{"formula": "imidazole adsorbed on bare monoclinic WO3(001)", "case": "molecular adsorption, coverage 0.92 nm⁻²", "xc": "RPBE-D3//r2SCAN+rVV10", "ΔE_ads (negative means binding) [eV]": -1.24}
{"formula": "adsorbed cyclo-CH2CH2CH2CH2CHCH on the (111) surface of iridium", "xc": "optB88-vdW//rev-vdW-DF2", "remark": "the same calculation in rev-vdW-DF2 missed its lab check", "binding energy to the surface (negative if bound) [eV]": -1.28, "formation energy with CH4(g) and H2(g) as reference states [eV]": 3.93}
{"formula": "SiH2(NMe2)2 adsorbed on bare Co(0001)", "case": "molecular adsorption, coverage 1.19 nm⁻²", "xc": "rev-vdW-DF2", "remark": "the same calculation in r2SCAN+rVV10 missed its lab check; at best metastable, as a reacted form is lower in r2SCAN+rVV10", "ΔE_ads (negative means binding) [eV]": -2.58}
{"formula": "Al(CH3CH(CH2)CH3)2(CH3) adsorbed on Al-terminated Al3Ta(110)", "xc": "r2SCAN+rVV10//rev-vdW-DF2", "remark": "the same calculation in rev-vdW-DF2 missed its lab check; a bond is so stretched that an adsorbate may be little more than its pieces", "binding energy to the surface (negative if bound) [eV]": -1.67, "formation energy referenced to solid Al and gas-phase CH4 and H2 [eV]": 4.92}
{"formula": "RuCpEt(CO)2 adsorbed on α-cristobalite SiO2(101) with 4.9 single silanols per nm²", "case": "molecular adsorption, coverage 0.61 nm⁻²", "xc": "ωB97M-V//r2SCAN+rVV10", "remark": "the same calculation in r2SCAN+rVV10 missed its lab check", "ΔE_ads (negative means binding) [eV]": -0.77}
{"formula": "CH3CH2CH2CH3 adsorbed on Al/Ni-terminated NiAl(110)", "xc": "RPBE//rev-vdW-DF2", "remark": "the same calculation in rev-vdW-DF2 missed its lab check", "binding energy to the surface (negative if bound) [eV]": 0.19, "formation energy with CH4(g) and H2(g) as reference states [eV]": 2.58}
{"formula": "NiCp2 adsorbed on hydroxylated α-Al2O3(0001), with 15.3 bridging OH per nm²", "case": "molecular adsorption, coverage 0.73 nm⁻²", "xc": "ωB97M-V//r2SCAN+rVV10", "remark": "not checked against measurements", "ΔE_ads (negative means binding) [eV]": -0.81}
{"formula": "TiCl4 adsorbed on bare Pt(111)", "case": "coverage 0.94 per nm², intact", "xc": "vdW-DF2", "remark": "the same calculation in r2SCAN+rVV10 missed its lab check", "ΔE_ads (negative means binding) [eV]": -0.66}
{"formula": "F2 on an initially clean TiO2(101) surface, anatase polymorph", "case": "molecular adsorption, coverage 0.86 nm⁻²", "xc": "RPBE-D3//r2SCAN+rVV10", "remark": "not checked against measurements; at best metastable, as a reacted form is lower in r2SCAN+rVV10", "ΔE_ads (negative means binding) [eV]": -0.12}
{"formula": "WCl6/hydroxylated m-HfO2(-111), OH density 2.3 nm⁻² terminal and 2.3 nm⁻² bridging", "case": "molecular adsorption, coverage 0.76 nm⁻²", "xc": "r2SCAN+rVV10", "remark": "not checked against measurements; at best metastable, as a reacted form is lower in r2SCAN+rVV10; a bond of the surface opens", "ΔE_ads (negative means binding) [eV]": -1.49}
{"formula": "CH3C(CH2)CH3 on the (0001) surface of ruthenium", "xc": "r2SCAN+rVV10//rev-vdW-DF2", "remark": "the same calculation in rev-vdW-DF2 missed its lab check", "binding energy to the surface (negative if bound) [eV]": -1.80, "formation energy with CH4(g) and H2(g) as reference states [eV]": 1.90}
{"formula": "SiH3(NMe2) adsorbed on Si(100)-(2×1), with one H on each dimer atom", "case": "molecular adsorption, coverage 0.85 nm⁻²", "xc": "r2SCAN+rVV10", "remark": "not checked against measurements", "ΔE_ads (negative means binding) [eV]": -0.35}